DFT results

A neutral Sb vacancy (4-fold site) in Ca3Ni2Zn2Sb4 (P-3m1) (33-atom cell) was studied in r²SCAN, where its mean outward displacement of first-shell atoms from the defect site equals -0.273 Å and its maximum host-atom displacement Δr$_{max}$ equals 0.732 Å.

The (11-20) facet of ZnCd$_{2}$SSe$_{2}$ (P3m1) (t$_{film}$ = 10.3 Å) was studied in r²SCAN, where its IP equals 6.05 eV.

Within r²SCAN, Cs2CaZn2SeS3 (Cm) is found to have a polycrystalline transverse sound velocity of 2.118 km s⁻¹ and a Debye temperature derived from elastic moduli of 231.9 K.

K2Cu3Ge5O14 (P-1) was studied in HSE, where its theoretical widest DOS gap near the Fermi level E$_{F}$ equals 3.531 eV, its theoretical ε(lowest unoccupied) − ε(highest occupied) equals 3.531 eV and its maximum atom-resolved spin moment equals 0.759 Bohr magnetons.

Rb substituting for Sr in SrGe2O5 (C2/c) (1 in 4) was studied in r²SCAN, where its unit cell dimension a equals 6.769 Å, its lattice parameter b equals 9.029 Å, its c lattice constant equals 7.049 Å, its average nearest-neighbor distance at the 7-coordinate dopant site equals 2.686 Å and its change in average atomic volume equals 2.487 %.

Within PET-OMAD-S (machine-learned potential), the (010) facet of BiRh$_{6}$Mg$_{5}$ (Cmmm) (t$_{film}$ = 13.2 Å) is found to have a surface energy of 1.71 J/m2.

hexagonal palladium monotelluride was studied in r2SCAN+SOC, where its DOS within ~0.4 eV of E$_{F}$ equals 0.497 states/eV per atom.

Within GGA-PBEsol, the point defect In$_{Ga}$ in GaPd$_{2}$La (R-3m) (site fraction 1/8) is found to have a substitutional energy of 0.37 eV.